Computed values

Ba3GaPO7 (space group P63mc) by GGA-PBE → formation energy -2.56 eV/atom
Na₃AsSe₃ (space group #198), (001) plane strained biaxially by -1.2% by GGA-PBEsol (remark: doubtful: the k-points may have missed a band edge, or a crossing of bands) → hole mass (harmonic mean over directions) 1.855 m_e
HFeSe₂ (space group #63) by GGA-PBEsol → net magnetic moment 0.15 μB/atom
RuCu₉Al₂ intermetallic (space group #164), under 7.5 GPa by SevenNet-0 (machine-learned potential) → volume 11.9 Å³/atom
HBr (hydrogen bromide) (space group #107) by MACE-MPA-0+D3(BJ) (machine-learned potential) → energy relative to the Cmc21 structure 50.50 meV/atom
tungsten vanadium sulfide WVS₄ (space group #187), (0001) plane strained biaxially by -1% by PBE+D3(BJ) → volume 16.7 Å³/atom
titanium chromium nitride Ti₃CrN₄ (space group #12) by optB86b-vdW (remark: doubtful: it includes the strain energy of another functional's geometry) → formation energy -1.60 eV/atom
titanium tin oxide TiSnO₄ (space group #65) by HSE → computed band gap 3.24 eV